Q: What does rev-vdW-DF2 give for the surface reaction SiHCH₂CHCH₂(a) → CH₂CHCH₂(a) + SiH(a) on NiSi(010) terminated by both Ni and Si atoms (cell with b < a < c)?
A: The C-Si distance in the transition state (breaking bond) is 2.27 Å, the magnitude of the transition state's imaginary frequency (rigid slab) is 153 cm-1, the net Bader charge on the adsorbate in the transition state is -1.02 e and the zero-point correction to the forward barrier is -0.05 eV.

Task: estimate the rev-vdW-DF2 result for SiH₃CH₃* dissociation to CH₃* + SiH₃* on Si-precovered CoSi(100) (Co/Si termination, 13.7 Si adatoms nm⁻²) (periodic surface cell of 1.17 square nanometres).
Answer: C-Si distance in the transition state (breaking bond) 2.28 Å, magnitude of the transition state's imaginary frequency (rigid slab) 457 cm-1, net Bader charge on the adsorbate in the transition state -0.14 e and zero-point correction to the forward barrier -0.06 eV

Q: What does rev-vdW-DF2 give for the bond-breaking step SiCl₂CH₃* → CH₃* + SiCl₂* on C54-TiSi₂(131) (a < b < c) terminated in Si/Ti?
A: The C-Si distance in the transition state (breaking bond) is 2.25 Å, the magnitude of the transition state's imaginary frequency (rigid slab) is 242 cm-1, the net Bader charge on the adsorbate in the transition state is -0.82 e and the zero-point correction to the forward barrier is -0.03 eV.